First-principles data

Calculations on Au3Ag4Pd2 in C2/m, no. 12 with DFT-r2SCAN yield a main component Vzz of the EFG tensor at Pd of 1.60 ×10²¹ V/m², a palladium electric field gradient (EFG) asymmetry parameter of 0.14, an unsigned quadrupole coupling constant (QCC) of Pd of 25.6 MHz and a highest Pd NQR frequency of 7.65 MHz.
With r2SCAN+U, we obtain for Eu2Co(BO3)2 in C2/m an enthalpy of formation of -2.7 eV atom⁻¹.
Calculations on MgBa2As2 in Cmc2_1, no. 36 with r2SCAN+rVV10 yield a nearest-neighbour Mg–As distance of 2.70 angstrom and a nearest-neighbour Ba–As distance of 3.19 angstrom.
Calculations on Pt4Y3Si4 in Immm, no. 71 with DFT-r2SCAN yield a Drude plasma frequency of 3.77 eV, a root mean square (RMS) electron velocity on the Fermi surface of 4.15 ×10⁵ m/s, a figure of merit ρ0λ of 15.3 ×10⁻¹⁶ Ω m², a lowest Drude plasma frequency of 3.21 eV, a maximum plasma energy ħω_p of 4.17 eV and a product of resistivity and electron mean free path along the most favourable axis of 12.2 ×10⁻¹⁶ Ω m².
With r2SCAN+rVV10 shifted to the HSE06 gap, we obtain for BiSiTe3 in P-31m, no. 162 an ordinary-ray index of refraction at a wavelength of 589 nm of 5.59 and a refractive index nc at 589 nm of 4.64.
Calculations on PdAsO4 in Cm with DFT-r2SCAN yield a nearest-neighbour As–O distance of 1.73 angstrom and a nearest-neighbour Pd–O distance of 1.95 angstrom.
Calculations on CuNbHfSi2 in C2/m, no. 12 with DFT-r2SCAN yield a compression modulus of 180 GPa.
Calculations on Y2Se in Cmcm, no. 63 with r2SCAN+rVV10 yield a compression modulus of 63 GPa.
With DFT-HSE06, we obtain for InPt2Ba3O9 in P6_3/mmc, no. 194 a calculated bandgap of 0.0 eV.
Calculations on SnAuSm in P6_3mc, no. 186 with DFT-r2SCAN yield a compression modulus of 84 GPa.
With r2SCAN+U, we obtain for Rb2SrV3F12 in C2/m a magnetic moment of 0.4 Bohr magnetons per atom.
With DFT-r2SCAN, we obtain for V2AlLaO8 in P-3m1, no. 164 a mn* parallel to the (001) plane of 5.3 m0 and a me* along c of 11 m0.
Calculations on Rb4La3UTe8 in R-3m with r2SCAN+rVV10 yield a m*_DOS (electrons) of 0.52 m0, an effective DOS Nc (T = 300 K) of 9.3e+18 per cm³, a spacing of the two lowest conduction bands in the spin channel of the CBM of 0.02 eV, an E_CBM(opposite spin) − E_CBM of 0.12 eV, an effective mass of a hole (m*h) of 19 m0 and a m*_DOS,h of 7.2 m0.
Calculations on CdLi2GeCl6 in R3, no. 146 with DFT-r2SCAN yield a volume per atom of 22 Å^3/atom.
Calculations on Pd2SrSb in Pna2_1, no. 33 with DFT-r2SCAN yield a volume per atom of 22 Å^3/atom.
Calculations on BiPd6Sb in Pmma, no. 51 with DFT-r2SCAN yield a D(EF) with spin-orbit interaction of 0.53 per eV per atom.